Simulation summary

crystal & space group & functional & remark & result \\
\hline
tetragonal La2MnO4 & I4/mmm, #139 & r2SCAN+rVV10 & the magnetic order is undecided & maximum local moment m_max 3.65 Bohr magnetons; magnetisation μ0M 0.55 T; absolute spin polarisation at the Fermi level 29 %; E(lowest non-FM order) − E(FM) 1 meV per magnetic atom \\
cubic Cr4MnS8Zn & F-43m, #216 & DFT (r2SCAN) & - & maximum local moment m_max 4.07 Bohr magnetons; magnetisation μ0M 0.32 T; E(lowest non-FM order) − E(FM) -3 meV per magnetic atom \\
CuCrO(AsO4) & C2/c & DFT (r2SCAN) & - & maximum local moment m_max 2.42 Bohr magnetons; magnetisation μ0M 0.25 T; E(lowest non-FM order) − E(FM) -27 meV per magnetic atom \\
tetragonal AcNaO4V & P4/nmm, #129 & DFT (r2SCAN) & - & maximum local moment m_max 0.67 Bohr magnetons; magnetisation μ0M 0.00 T; E(lowest non-FM order) − E(FM) -60 meV per magnetic atom \\